Calculated properties

At the r2SCAN-D4/SMD//B3LYP-D4 with no outer waters and a literature proton hydration energy level, the acid ionization of [In(H2O)6]³⁺ in water to H⁺ and the conjugate base [In(OH)(H2O)5]²⁺ (remark: the same calculation in ωB97M-V/SMD missed its lab check; the method's mean absolute error on like measurements is 4.0 log units) shows an acidity constant pK_a at 25 °C of -1.2.

At the HSE06 level, free-standing 2H-MoTe2 monolayer with Nb at the Mo site (remark: depends on the cell's size; such values missed their lab check) shows a (+1/0) donor level above the valence band of -0.19 eV, a (+1/0) donor level below the conduction band of 1.76 eV and a Fermi-level position of the +1/0 charge-state transition, with the vacuum level as zero of -5.40 eV.